Calculations on Zn-site Au in ordered Mg₀.₅Zn₀.₅Se (P-4m2) (atomically ordered alloy) with G0W0 from r²SCAN + r²SCAN+rVV10 relaxation energies (remark: spin-orbit coupling matters here, and is left out; less sure for a partly filled d or f shell; the host's gap may be too narrow; not converged with the cell's size; not checked against measurements) yield a transition level ε(0/−) measured from the VBM of 1.36 eV.